Relaxed structures from a DFT study of Ru substituting for Al at the Σ11 (113)[1-10] symmetric tilt grain boundary in L12 Al3Sc

They can include metastable forms and reference structures, such as a clean host or a free molecule. Learned potentials proposed many of the starting structures, and made any amorphous part.

A periodic cell (Al131RuSc44), relaxed in r2SCAN with the first 24 atoms held:
176
Lattice="11.5587 0 0 -2.8897 9.5839 0 0 0 27.6791" pbc="T T T"
Al 4.335 4.705 0
Al 10.114 4.705 0
Sc 1.445 4.833 0
Sc 7.224 4.833 0
Al 0.033 9.565 0
Al 2.856 9.565 0
Al 5.812 9.565 0
Al 8.636 9.565 0
Al -0.01 2.573 1.354
Al 2.9 2.573 1.354
Al 5.769 2.573 1.354
Al 8.679 2.573 1.354
Al 1.445 7.404 1.386
Al 7.224 7.404 1.386
Sc -1.445 7.397 1.471
Sc 4.335 7.397 1.471
Sc -1.445 7.397 26.208
Sc 4.335 7.397 26.208
Al -0.01 2.573 26.325
Al 2.9 2.573 26.325
Al 5.769 2.573 26.325
Al 8.679 2.573 26.325
Al 1.445 7.404 26.293
Al 7.224 7.404 26.293
Sc 4.33 0.412 2.616
Sc 10.111 0.412 2.618
Al 1.442 0.465 2.562
Al 7.221 0.466 2.559
Al 0.008 5.19 2.556
Al 2.882 5.191 2.558
Al 5.785 5.19 2.56
Al 8.662 5.191 2.557
Sc 1.445 3.047 3.837
Al 4.335 3.05 3.815
Sc 7.225 3.048 3.836
Al 10.114 3.049 3.812
Al -0.001 7.844 3.853
Al 2.886 7.845 3.854
Al 5.78 7.842 3.856
Al 8.663 7.845 3.858
Sc -1.447 5.66 5.045
Al 1.442 5.667 5.05
Al -0.001 0.875 5.074
Al 2.884 0.876 5.073
Al 5.777 0.878 5.066
Al 8.663 0.875 5.071
Sc 4.331 5.661 5.053
Al 7.221 5.666 5.063
Al -0.005 3.49 6.309
Al 2.889 3.491 6.312
Al 5.774 3.494 6.307
Al 8.665 3.495 6.307
Al -1.45 8.275 6.319
Sc 1.44 8.28 6.307
Al 4.328 8.28 6.312
Sc 7.217 8.28 6.32
Sc 1.443 1.309 7.547
Al 4.334 1.317 7.521
Sc 7.221 1.311 7.532
Al 10.108 1.316 7.535
Al -0.011 6.094 7.532
Al 2.893 6.1 7.548
Al 8.662 6.094 7.544
Al 5.771 6.094 7.553
Al 1.443 3.92 8.81
Sc 4.326 3.928 8.811
Al 7.214 3.929 8.792
Sc 10.106 3.934 8.806
Al 0.003 8.722 8.786
Al 2.881 8.723 8.761
Al 5.765 8.706 8.786
Al 8.658 8.713 8.79
Al -0.013 1.74 9.994
Al 2.882 1.741 9.998
Al 5.767 1.736 9.987
Al 8.662 1.744 9.991
Sc 1.421 6.54 9.959
Sc 7.208 6.543 10.027
Al -1.449 6.541 10.061
Al 4.27 6.55 10.15
Sc -1.452 9.175 11.235
Sc 4.333 9.192 11.22
Al 0.001 4.404 11.288
Al 5.778 4.389 11.285
Al 8.646 4.398 11.292
Al 1.492 9.055 11.334
Al 7.204 9.108 11.318
Al 2.883 4.5 11.353
Al 1.447 2.196 12.438
Sc 4.324 2.188 12.359
Sc 10.109 2.199 12.379
Ru 2.848 6.986 12.427
Al 7.21 2.174 12.458
Al 0.131 7.009 12.511
Al 5.588 7.014 12.523
Al 8.666 7.012 12.5
Al 4.275 4.966 13.741
Al 0.032 0.023 13.849
Al 2.829 0.018 13.827
Al 8.65 0.034 13.847
Sc 7.212 4.76 13.834
Al -1.448 4.893 13.837
Al 2.913 9.472 13.758
Sc 1.421 4.724 13.87
Al 2.882 7.027 15.021
Al 1.445 2.166 15.22
Al 7.227 2.175 15.203
Al -0.035 6.994 15.204
Al 5.807 7.021 15.196
Al 8.677 7.011 15.201
Sc 4.341 2.183 15.273
Sc 10.119 2.203 15.314
Al 0.013 4.389 16.403
Al 2.899 4.409 16.361
Al 5.78 4.402 16.372
Al 8.657 4.398 16.392
Al 1.459 9.108 16.366
Al 7.231 9.127 16.404
Sc 4.338 9.176 16.444
Sc -1.441 9.173 16.458
Al -1.441 6.537 17.649
Al 4.336 6.54 17.595
Al 0.006 1.742 17.69
Al 2.899 1.744 17.67
Al 5.782 1.741 17.672
Al 8.666 1.744 17.688
Sc 1.456 6.538 17.654
Sc 7.229 6.538 17.682
Al 1.451 3.924 18.883
Sc 4.337 3.932 18.862
Al 7.224 3.919 18.882
Sc 10.116 3.925 18.878
Al 0.014 8.709 18.896
Al 2.891 8.71 18.89
Al 5.781 8.708 18.9
Al 8.671 8.713 18.905
Sc 1.453 1.306 20.134
Al 4.34 1.314 20.14
Sc 7.226 1.306 20.138
Al 0.004 6.093 20.136
Al 2.893 6.093 20.133
Al 5.776 6.094 20.136
Al 8.674 6.091 20.144
Al 10.118 1.314 20.15
Al 0.003 3.491 21.369
Al 2.895 3.491 21.366
Al 5.78 3.491 21.367
Al 8.673 3.49 21.372
Al -1.441 8.272 21.363
Sc 1.449 8.278 21.365
Al 4.336 8.27 21.359
Sc 7.226 8.277 21.367
Al 0.006 0.873 22.605
Al 2.89 0.875 22.604
Al 5.784 0.873 22.605
Al 8.669 0.873 22.606
Sc -1.442 5.659 22.635
Al 1.448 5.664 22.622
Sc 4.335 5.657 22.632
Al 7.226 5.664 22.624
Sc 1.447 3.046 23.841
Sc 7.225 3.045 23.841
Al 0.004 7.843 23.823
Al 2.889 7.842 23.823
Al 5.783 7.842 23.824
Al 8.669 7.843 23.824
Al 4.336 3.048 23.865
Al 10.116 3.048 23.866
Sc 4.337 0.411 25.059
Sc 10.116 0.411 25.061
Al 1.446 0.465 25.119
Al 7.226 0.465 25.119
Al 0.009 5.188 25.122
Al 2.881 5.191 25.122
Al 5.787 5.188 25.122
Al 8.661 5.19 25.123

A periodic cell (Al131RuSc44), relaxed in r2SCAN with the first 24 atoms held:
176
Lattice="11.5587 0 0 -2.8897 9.5839 0 0 0 27.6791" pbc="T T T"
Al 4.335 4.705 0
Al 10.114 4.705 0
Sc 1.445 4.833 0
Sc 7.224 4.833 0
Al 0.033 9.565 0
Al 2.856 9.565 0
Al 5.812 9.565 0
Al 8.636 9.565 0
Al -0.01 2.573 1.354
Al 2.9 2.573 1.354
Al 5.769 2.573 1.354
Al 8.679 2.573 1.354
Al 1.445 7.404 1.386
Al 7.224 7.404 1.386
Sc -1.445 7.397 1.471
Sc 4.335 7.397 1.471
Sc -1.445 7.397 26.208
Sc 4.335 7.397 26.208
Al -0.01 2.573 26.325
Al 2.9 2.573 26.325
Al 5.769 2.573 26.325
Al 8.679 2.573 26.325
Al 1.445 7.404 26.293
Al 7.224 7.404 26.293
Sc 4.334 0.412 2.617
Sc 10.114 0.412 2.617
Al 1.446 0.466 2.559
Al 7.224 0.466 2.56
Al 0.01 5.19 2.555
Al 2.883 5.19 2.554
Al 5.788 5.189 2.554
Al 8.662 5.19 2.554
Sc 1.446 3.047 3.836
Al 4.336 3.048 3.812
Sc 7.226 3.048 3.836
Al 10.115 3.049 3.813
Al 0.003 7.845 3.854
Al 2.888 7.844 3.855
Al 5.782 7.844 3.855
Al 8.668 7.845 3.855
Sc -1.443 5.661 5.039
Sc 4.337 5.659 5.043
Al 0.005 0.876 5.072
Al 2.887 0.877 5.073
Al 5.783 0.876 5.072
Al 8.666 0.876 5.073
Al 1.446 5.665 5.054
Al 7.227 5.665 5.053
Al 0.002 3.494 6.312
Al 2.893 3.491 6.308
Al 5.779 3.492 6.308
Al 8.671 3.494 6.312
Al -1.443 8.273 6.318
Sc 1.445 8.28 6.309
Al 4.336 8.276 6.316
Sc 7.227 8.28 6.309
Sc 1.451 1.31 7.545
Al 4.335 1.316 7.537
Sc 7.222 1.312 7.545
Al 10.116 1.315 7.531
Al -0.003 6.095 7.539
Al 2.893 6.092 7.54
Al 5.78 6.09 7.539
Al 8.675 6.093 7.538
Al 1.455 3.922 8.803
Sc 4.335 3.93 8.806
Al 7.217 3.923 8.8
Sc 10.117 3.928 8.813
Al 0.006 8.71 8.777
Al 2.885 8.715 8.773
Al 5.788 8.712 8.77
Al 8.668 8.706 8.776
Al 0.003 1.73 9.995
Al 8.674 1.737 9.992
Al 2.889 1.75 10.02
Al 5.781 1.758 10.014
Al -1.444 6.529 10.041
Sc 1.453 6.537 10.004
Al 4.336 6.544 10.017
Sc 7.217 6.531 10.003
Sc -1.446 9.154 11.225
Sc 4.34 9.177 11.204
Al 0.033 4.381 11.292
Al 8.641 4.382 11.292
Al 1.457 9.107 11.299
Al 7.215 9.092 11.299
Al 2.961 4.431 11.402
Al 5.709 4.433 11.403
Sc 4.339 2.172 12.418
Sc 10.117 2.172 12.37
Al 1.446 2.16 12.454
Al 7.232 2.159 12.461
Al 2.971 6.944 12.505
Al 5.698 6.944 12.505
Al 0.019 6.995 12.492
Al 8.654 6.992 12.492
Sc 1.451 4.728 13.838
Sc 7.219 4.729 13.839
Al -1.445 4.862 13.838
Ru 4.332 5.062 13.839
Al 2.935 9.547 13.838
Al -2.86 9.579 13.839
Al -0.044 9.571 13.837
Al 5.746 9.555 13.838
Al 1.437 2.159 15.221
Al 7.224 2.159 15.216
Al 2.971 6.945 15.171
Al 5.695 6.945 15.171
Al 0.015 6.993 15.185
Al 8.652 6.993 15.185
Sc 4.331 2.175 15.257
Sc 10.108 2.172 15.307
Al 2.956 4.433 16.275
Al 5.705 4.433 16.273
Al 0.032 4.38 16.385
Al 8.637 4.383 16.386
Al 1.454 9.108 16.377
Al 7.211 9.091 16.376
Sc -1.45 9.155 16.452
Sc 4.336 9.178 16.474
Al -1.446 6.529 17.636
Al -0.002 1.731 17.681
Al 8.67 1.737 17.687
Al 2.885 1.751 17.658
Al 5.776 1.758 17.662
Sc 1.451 6.537 17.673
Al 4.333 6.545 17.66
Sc 7.215 6.53 17.674
Al 1.451 3.922 18.873
Sc 4.331 3.93 18.871
Al 7.214 3.924 18.877
Sc 10.113 3.928 18.865
Al 0.001 8.711 18.899
Al 2.88 8.716 18.904
Al 5.783 8.711 18.907
Al 8.665 8.706 18.901
Sc 1.447 1.31 20.131
Al 4.332 1.316 20.14
Sc 7.219 1.313 20.133
Al 10.114 1.316 20.146
Al -0.007 6.096 20.138
Al 2.889 6.092 20.138
Al 5.777 6.09 20.138
Al 8.671 6.094 20.14
Al -0.001 3.494 21.365
Al 2.889 3.492 21.369
Al 5.775 3.493 21.371
Al 8.668 3.494 21.367
Al -1.446 8.273 21.359
Sc 1.442 8.28 21.369
Al 4.332 8.275 21.361
Sc 7.224 8.28 21.37
Al 0.003 0.876 22.605
Al 2.886 0.877 22.605
Al 5.781 0.877 22.606
Al 8.664 0.876 22.606
Sc -1.446 5.661 22.639
Al 1.443 5.665 22.624
Sc 4.332 5.659 22.636
Al 7.224 5.665 22.625
Sc 1.443 3.048 23.842
Sc 7.223 3.048 23.843
Al 0 7.846 23.824
Al 2.887 7.844 23.824
Al 5.779 7.845 23.823
Al 8.667 7.846 23.824
Al 4.333 3.048 23.866
Al 10.113 3.049 23.866
Sc 4.334 0.412 25.061
Sc 10.114 0.412 25.061
Al 1.445 0.467 25.12
Al 7.223 0.467 25.12
Al 0.008 5.189 25.123
Al 2.878 5.191 25.124
Al 5.787 5.188 25.125
Al 8.659 5.191 25.124

A periodic cell (Al131RuSc44), relaxed in r2SCAN with the first 24 atoms held:
176
Lattice="11.5587 0 0 -2.8897 9.5839 0 0 0 27.6791" pbc="T T T"
Al 4.335 4.705 0
Al 10.114 4.705 0
Sc 1.445 4.833 0
Sc 7.224 4.833 0
Al 0.033 9.565 0
Al 2.856 9.565 0
Al 5.812 9.565 0
Al 8.636 9.565 0
Al -0.01 2.573 1.354
Al 2.9 2.573 1.354
Al 5.769 2.573 1.354
Al 8.679 2.573 1.354
Al 1.445 7.404 1.386
Al 7.224 7.404 1.386
Sc -1.445 7.397 1.471
Sc 4.335 7.397 1.471
Sc -1.445 7.397 26.208
Sc 4.335 7.397 26.208
Al -0.01 2.573 26.325
Al 2.9 2.573 26.325
Al 5.769 2.573 26.325
Al 8.679 2.573 26.325
Al 1.445 7.404 26.293
Al 7.224 7.404 26.293
Sc 4.332 0.413 2.625
Sc 10.112 0.411 2.615
Al 1.445 0.464 2.567
Al 7.222 0.467 2.56
Al 0.008 5.189 2.558
Al 2.879 5.192 2.559
Al 5.786 5.191 2.556
Al 8.661 5.19 2.555
Sc 1.447 3.044 3.846
Sc 7.224 3.049 3.838
Al 10.114 3.046 3.812
Al 4.335 3.056 3.811
Al 0 7.842 3.857
Al 2.884 7.847 3.857
Al 5.781 7.845 3.853
Al 8.667 7.844 3.853
Sc -1.451 5.656 5.048
Sc 4.329 5.667 5.047
Al 7.221 5.667 5.047
Al 0 0.871 5.072
Al 2.887 0.875 5.084
Al 5.776 0.884 5.083
Al 8.667 0.874 5.069
Al 1.44 5.669 5.058
Al -0.004 3.491 6.312
Al 2.898 3.491 6.32
Al 5.77 3.497 6.309
Al 8.66 3.493 6.318
Al -1.445 8.273 6.318
Sc 1.445 8.292 6.317
Al 4.329 8.278 6.329
Sc 7.222 8.273 6.309
Sc 1.441 1.311 7.537
Sc 7.236 1.307 7.512
Al 10.104 1.31 7.54
Al -0.005 6.102 7.537
Al 2.882 6.114 7.539
Al 5.787 6.086 7.535
Al 8.667 6.088 7.542
Al 4.384 1.336 7.649
Al 1.443 3.922 8.798
Sc 10.106 3.925 8.802
Sc 4.314 3.971 8.794
Al -0.012 8.714 8.761
Al 5.784 8.713 8.772
Al 8.669 8.713 8.767
Al 2.867 8.832 8.827
Al 7.162 3.832 8.861
Al 2.978 1.739 9.98
Ru 5.759 1.743 10.013
Al 0.002 1.752 9.982
Al 8.559 1.751 9.992
Al -1.446 6.547 10.024
Sc 7.225 6.537 9.997
Sc 1.438 6.56 9.996
Al 4.328 6.556 10.028
Al 5.802 4.322 11.216
Sc -1.45 9.188 11.211
Al 1.486 9.218 11.185
Sc 4.346 9.163 11.233
Al 0.001 4.411 11.278
Al 2.875 4.422 11.278
Al 8.673 4.414 11.284
Al 7.218 9.134 11.264
Al 7.193 2.195 12.317
Al 1.456 2.199 12.419
Sc 4.348 2.22 12.366
Sc 10.113 2.198 12.363
Al -0.002 7.04 12.468
Al 2.864 7.048 12.481
Al 5.782 7.003 12.47
Al 8.676 7.021 12.477
Al 0.038 0.027 13.831
Al 2.863 0.016 13.813
Al 5.823 0.006 13.844
Al 8.638 0.033 13.823
Sc 1.445 4.771 13.829
Sc 7.225 4.757 13.82
Al -1.443 4.893 13.823
Al 4.338 4.902 13.819
Al 7.233 2.163 15.147
Al 1.452 2.184 15.198
Al -0.005 7.023 15.175
Al 2.905 7.015 15.189
Al 5.772 7.018 15.177
Al 8.678 7.019 15.18
Sc 4.339 2.19 15.297
Sc 10.123 2.193 15.305
Al 0.015 4.399 16.382
Al 2.886 4.398 16.38
Al 5.795 4.392 16.375
Al 8.662 4.396 16.377
Al 1.452 9.126 16.387
Al 7.23 9.123 16.389
Sc -1.439 9.179 16.446
Sc 4.343 9.178 16.451
Al -1.442 6.54 17.638
Al 4.339 6.539 17.638
Al 0.011 1.746 17.684
Al 2.892 1.746 17.679
Al 5.79 1.747 17.675
Al 8.669 1.746 17.678
Sc 1.448 6.542 17.665
Sc 7.228 6.539 17.665
Al 1.449 3.924 18.881
Sc 4.34 3.929 18.869
Al 7.228 3.924 18.881
Sc 10.117 3.929 18.869
Al 0.005 8.713 18.899
Al 2.891 8.714 18.9
Al 5.786 8.712 18.9
Al 8.67 8.713 18.9
Sc 1.45 1.308 20.137
Al 4.339 1.316 20.142
Sc 7.228 1.309 20.136
Al 10.118 1.315 20.143
Al 0.001 6.095 20.135
Al 2.894 6.096 20.136
Al 5.781 6.095 20.136
Al 8.674 6.096 20.136
Al 0.001 3.493 21.367
Al 2.895 3.493 21.367
Al 5.78 3.492 21.366
Al 8.674 3.492 21.368
Al -1.443 8.273 21.359
Sc 1.446 8.279 21.367
Al 4.337 8.273 21.36
Sc 7.226 8.278 21.368
Al 0.005 0.875 22.605
Al 2.889 0.875 22.606
Al 5.785 0.874 22.605
Al 8.669 0.875 22.605
Sc -1.443 5.661 22.632
Al 1.447 5.666 22.624
Sc 4.336 5.66 22.633
Al 7.226 5.666 22.624
Sc 1.446 3.048 23.839
Sc 7.225 3.047 23.84
Al 0.004 7.844 23.823
Al 2.888 7.843 23.823
Al 5.783 7.843 23.824
Al 8.668 7.843 23.824
Al 4.335 3.049 23.866
Al 10.115 3.049 23.866
Sc 4.336 0.411 25.06
Sc 10.114 0.411 25.061
Al 1.446 0.467 25.118
Al 7.225 0.466 25.119
Al 0.008 5.188 25.122
Al 2.882 5.191 25.122
Al 5.788 5.189 25.122
Al 8.661 5.19 25.123

A periodic cell (Al131RuSc44), relaxed in r2SCAN with the first 24 atoms held:
176
Lattice="11.5587 0 0 -2.8897 9.5839 0 0 0 27.6791" pbc="T T T"
Al 4.335 4.705 0
Al 10.114 4.705 0
Sc 1.445 4.833 0
Sc 7.224 4.833 0
Al 0.033 9.565 0
Al 2.856 9.565 0
Al 5.812 9.565 0
Al 8.636 9.565 0
Al -0.01 2.573 1.354
Al 2.9 2.573 1.354
Al 5.769 2.573 1.354
Al 8.679 2.573 1.354
Al 1.445 7.404 1.386
Al 7.224 7.404 1.386
Sc -1.445 7.397 1.471
Sc 4.335 7.397 1.471
Sc -1.445 7.397 26.208
Sc 4.335 7.397 26.208
Al -0.01 2.573 26.325
Al 2.9 2.573 26.325
Al 5.769 2.573 26.325
Al 8.679 2.573 26.325
Al 1.445 7.404 26.293
Al 7.224 7.404 26.293
Sc 4.333 0.41 2.616
Sc 10.115 0.411 2.617
Al 1.446 0.463 2.566
Al 7.223 0.465 2.565
Al 0.011 5.192 2.561
Al 2.882 5.191 2.556
Al 5.788 5.191 2.556
Al 8.659 5.193 2.562
Sc 1.449 3.049 3.841
Al 4.335 3.049 3.814
Sc 7.223 3.049 3.842
Al 10.115 3.048 3.812
Al 0.004 7.841 3.856
Al 2.888 7.839 3.86
Al 5.783 7.837 3.859
Al 8.667 7.841 3.856
Sc -1.443 5.657 5.049
Al 0.003 0.868 5.07
Al 2.889 0.867 5.071
Al 5.782 0.867 5.074
Al 8.667 0.867 5.074
Al 1.453 5.665 5.065
Sc 4.336 5.659 5.052
Al 7.218 5.664 5.065
Al -0.003 3.478 6.308
Al 2.893 3.495 6.318
Al 5.78 3.499 6.317
Al 8.675 3.48 6.307
Al -1.443 8.267 6.314
Sc 1.455 8.269 6.317
Al 4.336 8.27 6.315
Sc 7.216 8.268 6.317
Sc 1.446 1.295 7.535
Al 4.342 1.293 7.529
Sc 7.225 1.291 7.536
Al 10.108 1.294 7.529
Al 0.013 6.083 7.537
Al 8.656 6.08 7.537
Al 2.964 6.117 7.653
Al 5.709 6.115 7.652
Al 1.441 3.913 8.783
Sc 4.336 3.883 8.787
Al 7.23 3.912 8.785
Sc 10.114 3.918 8.796
Al 2.957 8.611 8.822
Al 5.716 8.613 8.82
Al 0.018 8.713 8.776
Al 8.653 8.713 8.776
Al 0.003 1.74 9.984
Al 2.883 1.748 9.993
Al 5.781 1.732 9.983
Al 8.677 1.724 9.976
Al -1.444 6.537 10.029
Sc 1.405 6.537 10.001
Sc 7.265 6.54 10.002
Ru 4.334 6.529 10.051
Al 2.946 4.473 11.231
Al 5.724 4.477 11.229
Sc -1.443 9.181 11.222
Sc 4.337 9.213 11.236
Al 0.025 4.394 11.275
Al 8.649 4.398 11.274
Al 1.441 9.135 11.278
Al 7.232 9.135 11.277
Al 1.453 2.198 12.438
Sc 4.338 2.208 12.369
Al 7.223 2.209 12.431
Sc 10.118 2.21 12.365
Al 2.932 6.994 12.366
Al 5.737 6.996 12.366
Al 0.024 7.026 12.484
Al 8.648 7.025 12.482
Al 0.041 0.029 13.831
Al 2.849 0.025 13.83
Al 5.812 0.016 13.812
Al 8.634 0.02 13.81
Sc 1.448 4.759 13.825
Sc 7.222 4.763 13.826
Al -1.445 4.883 13.84
Al 4.334 4.873 13.849
Al 2.902 7.02 15.134
Al 5.763 7.019 15.136
Al 1.44 2.184 15.21
Al 7.218 2.185 15.206
Al -0.012 7.015 15.181
Al 8.681 7.016 15.18
Sc 4.33 2.181 15.307
Sc 10.108 2.191 15.303
Al 0.011 4.4 16.379
Al 2.885 4.405 16.375
Al 5.781 4.404 16.375
Al 8.655 4.403 16.381
Al 1.443 9.118 16.38
Al 7.222 9.121 16.377
Sc 4.332 9.177 16.436
Sc -1.446 9.178 16.454
Al -1.446 6.542 17.642
Al 4.333 6.543 17.624
Al -0.002 1.746 17.683
Al 2.884 1.747 17.684
Al 5.781 1.747 17.681
Al 8.664 1.745 17.681
Sc 1.445 6.543 17.661
Sc 7.221 6.545 17.66
Al 1.443 3.928 18.883
Sc 4.333 3.933 18.87
Al 7.222 3.928 18.882
Sc 10.112 3.931 18.868
Al 0.001 8.713 18.901
Al 2.886 8.714 18.894
Al 5.78 8.714 18.894
Al 8.664 8.714 18.9
Sc 1.444 1.311 20.138
Al 4.334 1.318 20.146
Sc 7.222 1.311 20.135
Al 10.112 1.318 20.144
Al -0.003 6.097 20.137
Al 2.891 6.098 20.134
Al 5.775 6.099 20.133
Al 8.67 6.098 20.137
Al -0.002 3.496 21.368
Al 2.89 3.496 21.369
Al 5.778 3.496 21.368
Al 8.669 3.497 21.368
Al -1.446 8.274 21.359
Sc 1.445 8.281 21.367
Al 4.333 8.274 21.358
Sc 7.222 8.283 21.367
Al 0.002 0.877 22.606
Al 2.887 0.878 22.605
Al 5.782 0.876 22.605
Al 8.665 0.876 22.604
Sc -1.445 5.662 22.635
Al 1.443 5.667 22.623
Sc 4.333 5.662 22.634
Al 7.224 5.668 22.623
Sc 1.444 3.049 23.841
Sc 7.223 3.049 23.84
Al 0.002 7.845 23.823
Al 2.887 7.845 23.823
Al 5.781 7.845 23.823
Al 8.666 7.845 23.824
Al 4.333 3.05 23.866
Al 10.113 3.05 23.866
Sc 4.335 0.413 25.061
Sc 10.114 0.413 25.061
Al 1.444 0.468 25.122
Al 7.224 0.466 25.12
Al 0.008 5.189 25.122
Al 2.879 5.191 25.124
Al 5.787 5.19 25.123
Al 8.659 5.192 25.123

A periodic cell (Al131RuSc44), relaxed in r2SCAN with the first 24 atoms held:
176
Lattice="11.5587 0 0 -2.8897 9.5839 0 0 0 27.6791" pbc="T T T"
Al 4.335 4.705 0
Al 10.114 4.705 0
Sc 1.445 4.833 0
Sc 7.224 4.833 0
Al 0.033 9.565 0
Al 2.856 9.565 0
Al 5.812 9.565 0
Al 8.636 9.565 0
Al -0.01 2.573 1.354
Al 2.9 2.573 1.354
Al 5.769 2.573 1.354
Al 8.679 2.573 1.354
Al 1.445 7.404 1.386
Al 7.224 7.404 1.386
Sc -1.445 7.397 1.471
Sc 4.335 7.397 1.471
Sc -1.445 7.397 26.208
Sc 4.335 7.397 26.208
Al -0.01 2.573 26.325
Al 2.9 2.573 26.325
Al 5.769 2.573 26.325
Al 8.679 2.573 26.325
Al 1.445 7.404 26.293
Al 7.224 7.404 26.293
Sc 4.334 0.412 2.617
Sc 10.113 0.413 2.616
Al 1.445 0.465 2.561
Al 7.223 0.467 2.564
Al 0.006 5.191 2.559
Al 2.88 5.191 2.555
Al 5.785 5.189 2.556
Al 8.661 5.19 2.557
Sc 1.444 3.049 3.838
Al 4.333 3.05 3.811
Sc 7.221 3.049 3.844
Al 10.111 3.049 3.818
Al 0.001 7.844 3.858
Al 2.885 7.845 3.858
Al 5.778 7.846 3.854
Al 8.664 7.844 3.854
Sc 4.33 5.659 5.043
Al -0.003 0.878 5.068
Al 2.884 0.873 5.071
Al 5.78 0.875 5.075
Al 8.662 0.876 5.072
Sc -1.451 5.66 5.05
Al 1.44 5.668 5.058
Al 7.218 5.67 5.051
Al -0.011 3.493 6.308
Al 2.883 3.495 6.306
Al 5.777 3.498 6.321
Al 8.663 3.493 6.322
Al -1.449 8.277 6.317
Sc 1.447 8.283 6.321
Al 4.333 8.276 6.312
Sc 7.219 8.28 6.31
Sc 1.435 1.313 7.532
Al 4.331 1.313 7.546
Sc 7.219 1.311 7.548
Al 10.104 1.321 7.531
Al -0.011 6.1 7.544
Al 5.77 6.095 7.534
Al 8.656 6.091 7.545
Al 2.898 6.103 7.55
Al 1.437 3.928 8.8
Sc 4.308 3.923 8.767
Sc 10.097 3.936 8.812
Al -0.011 8.721 8.774
Al 2.892 8.718 8.788
Al 5.767 8.707 8.778
Al 8.663 8.721 8.773
Al 7.154 3.93 8.919
Al -0.011 1.75 9.988
Al 8.668 1.736 9.988
Al 2.872 1.753 9.984
Al 5.789 1.838 10.032
Al -1.459 6.538 10.047
Sc 1.439 6.554 10.009
Sc 7.23 6.566 9.99
Al 4.375 6.454 10.094
Sc -1.45 9.183 11.223
Sc 4.336 9.175 11.223
Al 0.001 4.406 11.282
Al 2.975 4.419 11.284
Ru 5.764 4.384 11.292
Al 8.529 4.393 11.29
Al 7.21 9.11 11.304
Al 1.449 9.152 11.266
Al 1.442 2.208 12.428
Sc 4.336 2.221 12.38
Sc 10.1 2.198 12.372
Al 7.175 2.28 12.368
Al 5.771 6.883 12.417
Al -0.002 7.028 12.484
Al 2.883 7.04 12.48
Al 8.677 7.021 12.486
Al 4.384 4.87 13.715
Al 0.04 0.033 13.838
Al 2.859 0.029 13.828
Al 5.829 0.031 13.826
Al 8.63 0.024 13.827
Sc 1.447 4.769 13.825
Al -1.449 4.894 13.826
Sc 7.234 4.755 13.857
Al 1.454 2.185 15.206
Al 7.237 2.169 15.181
Al -0.006 7.013 15.187
Al 2.915 7.008 15.173
Al 5.774 7.017 15.154
Al 8.689 7.01 15.194
Sc 4.345 2.179 15.31
Sc 10.121 2.195 15.306
Al 0.018 4.397 16.384
Al 2.891 4.393 16.371
Al 5.791 4.396 16.37
Al 8.665 4.398 16.389
Al 1.453 9.117 16.387
Al 7.23 9.118 16.378
Sc -1.438 9.179 16.449
Sc 4.343 9.174 16.443
Al -1.439 6.539 17.643
Al 4.347 6.537 17.63
Al 0.011 1.745 17.684
Al 2.895 1.74 17.684
Al 5.795 1.745 17.68
Al 8.673 1.742 17.682
Sc 1.454 6.537 17.662
Sc 7.228 6.537 17.668
Al 1.452 3.921 18.878
Sc 4.342 3.926 18.867
Al 7.232 3.922 18.885
Sc 10.12 3.925 18.874
Al 0.008 8.708 18.9
Al 2.893 8.71 18.897
Al 5.788 8.71 18.897
Al 8.671 8.712 18.899
Sc 1.452 1.306 20.137
Al 4.341 1.313 20.144
Sc 7.23 1.306 20.137
Al 10.12 1.313 20.146
Al 0.004 6.093 20.135
Al 2.897 6.093 20.133
Al 5.783 6.092 20.135
Al 8.676 6.093 20.138
Al 0.004 3.491 21.368
Al 2.896 3.49 21.367
Al 5.783 3.49 21.367
Al 8.675 3.491 21.369
Al -1.44 8.271 21.36
Sc 1.45 8.276 21.366
Al 4.339 8.271 21.359
Sc 7.228 8.277 21.367
Al 0.007 0.873 22.606
Al 2.892 0.873 22.606
Al 5.786 0.872 22.605
Al 8.67 0.873 22.606
Sc -1.441 5.659 22.633
Al 1.449 5.665 22.624
Sc 4.338 5.659 22.631
Al 7.228 5.664 22.625
Sc 1.447 3.047 23.84
Sc 7.226 3.045 23.841
Al 0.005 7.843 23.823
Al 2.89 7.842 23.823
Al 5.784 7.843 23.823
Al 8.669 7.842 23.824
Al 4.337 3.048 23.865
Al 10.116 3.049 23.866
Sc 4.337 0.412 25.061
Sc 10.116 0.411 25.061
Al 1.447 0.466 25.119
Al 7.226 0.465 25.12
Al 0.011 5.189 25.122
Al 2.883 5.19 25.122
Al 5.788 5.188 25.122
Al 8.662 5.189 25.123
